DFT results

Task: estimate the DFT (r2SCAN) result for ordered In₀.₅Ga₁.₅O₃ (space group Cm).
Answer: atomic volume 11 A^3/atom

Q: What does r2SCAN+rVV10 give for Mg2Ga2O5 (space group Ima2) (remark: or more)?
A: The largest principal effective mass of holes is 50 m_0.

Q: What does G0W0 with the Bethe-Salpeter equation (from r2SCAN) give for S₂I₂O₁₁ (space group P2₁/c)?
A: The theoretical G0W0+BSE optical gap is 3.92 eV, the lowest direct exciton energy (G0W0+BSE) is 3.93 eV and the theoretical Eb of the optical-gap exciton is 1.45 eV.

Q: What does r2SCAN+rVV10 give for RbYS2 (space group R-3m)?
A: The net magnetic moment μ is 0.0 μB/atom.

Task: estimate the DFT (r2SCAN) result for a dilute Pd solute in palladium platinum silicide PdPt₁₅Si₂₄ (space group P3m1).
Answer: dopant solution energy -0.70 eV, dopant solution enthalpy ΔH_sol at the solid solubility limit 0.39 eV, impurity relaxation volume Ω_rel -0.2 Å^3 and dopant–vacancy binding energy 0.07 eV

Q: What does r2SCAN+U+rVV10 give for the yttrium molybdenum oxide Y₅Mo₂O₁₂ (space group C2)?
A: The ρ is 5.52 g/cc and the energy above the convex hull of competing phases is -5 meV/atom.

Task: estimate the the study of adsorption in HSE06+D4 (starting from r2SCAN's structures) result for delafossite AgInO₂ (011̄2).
Answer: ΔE_ads(CO) at the HSE06-D4 level -0.34 eV

Q: What does DFT (r2SCAN) give for the (11-20) surface of Y6MnBi2 (space group P-62m)?
A: The E_surf is 0.9 J m-2.

Task: estimate the hybrid DFT (HSE06) result for InOF (space group Fddd).
Answer: net magnetic moment μ 0.0 μB/atom

Q: What does DFT (r2SCAN) give for a (116)-oriented surface of MnNi₂ intermetallic (space group I4₁/amd) (remark: on (116), C next to Ni, O to Mn and Ni)?
A: The r2SCAN E_act for CO₂_ads dissociation is 0.63 eV and the adsorption energy ΔE_ads of CO₂ dissociated into neighboring fragments, calculated with r2SCAN is -1.72 eV.

Task: estimate the DFT (PBEsol) result for ζ-Cu₁₀Sn₃ (space group P6₃/m).
Answer: modulus of rigidity 49 GPa and Young's modulus (Y) 131 GPa

Q: What does DFT (r2SCAN) give for CsScW2O8 (space group P-3m1)?
A: The E_f is -2.7 eV per atom.